Computed values

| Compound | Symmetry | Case | Theory | Result |
|---|---|---|---|---|
| Li2HgSiTe4 | I-42m, no. 121 | - | PBEsol, with the gap widened to HSE06's | electronic permittivity with the gap widened to HSE06's 7.5; static permittivity with the gap widened to HSE06's 11.8 |
| SrRh4Sb2 | P42/mnm | - | r2SCAN+rVV10 | density 9.40 g/cm³; energy above competing phases 25 meV/atom; cohesive energy 4.95 eV/atom; states at Fermi level 0.64 per eV per atom |
| HgIn4Te3 | I-42m, no. 121 | - | r2SCAN+rVV10 | density 5.80 g/cm³; energy above competing phases 116 meV/atom; cohesive energy 2.57 eV/atom; states at Fermi level 0.01 per eV per atom |
| Nb5GaC2 | Immm, no. 71 | - | r2SCAN | formation energy -0.38 eV/atom |
| Pr3GaSi3 | Imm2, no. 44 | - | r2SCAN | volume 23.5 Å³/atom |
| Ca5P8 | C2/m, no. 12 | - | an optimally tuned hybrid (PBE-based) | calculated excess of the least direct gap over the band gap, by the optimally tuned hybrid 0.03 eV; tuned share of exact exchange at short range 22.6 %; spread of the Wannier function that it's tuned on 5.57 Å² |
| WSbAsO6 | Amm2, no. 38 | - | Meep, on r2SCAN with the gap of HSE06 | wire grid's extinction ratio at 248 nm 10.0 dB; wire grid's transmittance at 248 nm 69 % |
| Mn3WO6 | R-3, no. 148 | gap: HSE06, wavelength: 589, thickness: 500 | r2SCAN with independent particles and HSE06's gap, at long wavelengths | long-wave refractive index by independent particles 2.34; long-wave birefringence by independent particles 0.019 |
| K2AsS3 | C2/m, no. 12 | - | full matrix elements in PBEsol, on HSE06's bands | electron mobility from full matrix elements 8 cm²/(V s) |
| BaMgO2 | P3121, no. 152 | - | HSE06 | lattice thermal conductivity in its best direction at 300 K by the Boltzmann equation in HSE06 4.03 W/(m K) |
| Sc3SnB | Pm-3m, no. 221 | - | PBEsol | shear modulus 73 GPa; Young's modulus 172 GPa |
| Mn2FeAl4 | C2/m, no. 12 | - | r2SCAN | largest atomic moment 3.10 μB; magnetisation 0.00 T; size of the spin polarisation at Fermi level 0.00 %; lead of parallel spins over the best other order -49 meV per magnetic atom |